First-principles data

| Crystal | System | Theory | Remark | Result |
|---|---|---|---|---|
| amorphous indium-zinc oxide (1:5 In:Zn) | Zn atom (with a share of the trapped electrons; neighbours O at 2.04, 2.05 and 2.08 Å; nearest metal Zn at 2.70 Å; 1.51 Å from the defect) at an O vacancy (charge 0; the missing O was bonded to 4 Zn; nearest metals Zn at 1.5 Å, Zn at 1.8 Å, Zn at 2.0 Å, Zn at 2.4 Å and Zn at 3.2 Å) | LAK on r²SCAN geometries | such values missed their lab check; a learned potential made the glass; the sign means little, as η is near 1 | ⁶⁷Zn quadrupolar coupling constant C_Q -11.5 MHz; quadrupole asymmetry parameter η 0.93 |
| monoclinic HfO<sub>2</sub> | boron interstitial (B<sub>i</sub>), charge +2, spin 1/2, about C1 symmetry, nucleus: B with 3 O at 1.44 to 1.48 Å and 3 Hf at 2.60 to 2.71 Å, part of the defect and with the most spin | DD-PBE0 on HSE06 geometries | this charge is never the stable one | a<sub>iso</sub>(¹¹B) 287 MHz; b(¹¹B) (A∥ = a + 2b) 29.6 MHz; net spin within the atom's Voronoi cell 0.497 electrons |